First-principles data

| crystal | case | functional | remark | segregation energy from a substitutional site in bulk Cu (negative if bound) [eV] |
|---|---|---|---|---|
| Ru at the Σ19 (331) symmetric tilt boundary about the [1-10] axis in fcc Cu | solute swapped for a Cu atom 2.3 Å from the plane of the boundary, one per 1.11 nm² of boundary area | DFT-r2SCAN | this method missed its lab check | -0.12 |